First-principles data

HfW8 (I4/mmm) / r2SCAN meta-GGA / elastic shear modulus: 141 GPa / elastic modulus (E): 362 GPa
tetragonal TiPt6Sn (P4/mmm) / r2SCAN meta-GGA / elastic shear modulus: 79 GPa / elastic modulus (E): 214 GPa
triclinic LiGdGe30Te24Se8 (P1) / r2SCAN+rVV10 / elastic shear modulus: 26 GPa / elastic modulus (E): 63 GPa
Ag3MgAu6Al2O6 (Cm) / r2SCAN meta-GGA / elastic shear modulus: 45 GPa / elastic modulus (E): 122 GPa